Calculated properties

Ga2NAs (P3m1, No. 156), uniaxial [11-20] strain of +2%; DFT-PBE; electronic DOS in a window of about ±0.2 eV centered on the Fermi energy: 0.138 states/eV per atom; strain energy: 2.300 meV/atom; axial stress under uniaxial loading (tensile positive): 1.999 GPa
SnSr2S4 (Ama2, No. 40), +2.4% (010) biaxial strain, out-of-plane dimension fixed; mBJ; effective mass of electrons: 0.83 m_0
TaSi (Cmmm, No. 65); DFT-PBE; lowest optical-branch frequency at the BZ center (negative for an imaginary mode): -106.1 cm⁻¹
ordered W0.5Mo0.5S0.75Se1.25 (P3m1, No. 156), (0001) biaxial strain, ε = +1.6%; GFN1-xTB (tight binding); cell volume per atom: 18.9 Å3/atom
SnHfSr2O6 (I4/m, No. 87); AM05; cell volume per atom: 13.4 Å3/atom
ordered MgS0.5Se0.5 (P-4m2, No. 115), +1% [110] uniaxial strain, lateral dimensions fixed; DFT-PBEsol; strain energy: 0.471 meV/atom; axial stress under uniaxial loading (tensile positive): 0.651 GPa
monoclinic NiP2 (C2/c, No. 15), (100) biaxial strain, ε = +1.6%; DFT-r2SCAN (remark: doubtful: the k-points may have missed a band edge, or a crossing of bands); mh* (harmonic average over directions): 0.290 m_0
Ni3Pd (R-3m, No. 166); MACE-MPA-0 (machine-learned potential); ΔEf: 0.07 eV/atom
Ga2ZnRuSc4 (R-3m, No. 166), uniaxial [0001] strain of -2.25%; PET-OMAD-S (machine-learned potential); cell volume per atom: 17.2 Å3/atom
Ba2ZrTiO6 (Pmm2), -1.6% uniaxial strain along [100]; DFT-PBEsol; cell volume per atom: 13.7 Å3/atom
SnMgSTe (P4/mmm, No. 123); DFT-PBE; ΔEf: -0.56 eV/atom
AgLiH3 (R3c, No. 161); PET-MAD-S 1.6 (machine-learned potential); compression modulus: 48 GPa
NbVAg2O6 (Fm-3m, No. 225); DFT-PBEsol; lowest optical-branch frequency at the BZ center (negative for an imaginary mode): -325.2 cm⁻¹
TiMoCSn (Pmm2); PET-OMAD-S (machine-learned potential); lowest optical-branch frequency at the BZ center (negative for an imaginary mode): -101.4 cm⁻¹
Sn3TiS6Se2 (Cm, No. 8), (001) biaxial strain, ε = +1.2%; DFT-PBEsol; a-axis lattice constant: 12.51 angstrom; unit-cell edge length b: 7.599 angstrom; lattice parameter c: 7.179 angstrom; calculated density: 4.432 g/cm^3; average nearest-neighbor distance ⟨dNN⟩: 2.507 angstrom; distance from sulfur to the closest atom in its first coordination shell: 2.343 angstrom
Mg3SiGe2N6 (C2/m, No. 12); DFT-PBEsol; cell volume per atom: 9.1 Å3/atom
InCuNi (P3m1, No. 156); WC; electronic DOS in a window of about ±0.2 eV centered on the Fermi energy: 0.516 states/eV per atom
ZnPbTe2 (P3m1, No. 156); DFT (LDA); cell volume per atom: 33.9 Å3/atom
VSnTe4, sheet; PET-OMat-S (machine-learned potential); ΔEf: -0.20 eV/atom
Zn2MgSeTe2 (Cm, No. 8); DFT-PBEsol; cell volume per atom: 27.5 Å3/atom
ZnSnSb2 (I-42d), at 4 GPa; r²SCANh; computed band-gap energy: 0.92 eV; vs measured: ZnSnSb2 (chalcopyrite, I-42d) at ambient pressure: band gap = 0.4 eV (298 K)
ordered In0.75Al0.25As (Cm, No. 8); TPSS (remark: doubtful: the gap is so narrow that the bands may be crossed or inverted); computed band-gap energy: 0.10 eV
TaZrTiSe6, isolated sheet; DFT-PBE; average nearest-neighbor distance ⟨dNN⟩: 2.606 angstrom; thickness t measured between outermost atomic centres: 3.201 angstrom; a-axis lattice constant: 6.257 angstrom; avg. NN distance at the Ti site (6 neighbors): 2.594 angstrom
Ag4Cd3Sc (Im-3m, No. 229); DFT-PBEsol; DOS at the Fermi level: 0.511 states/eV per atom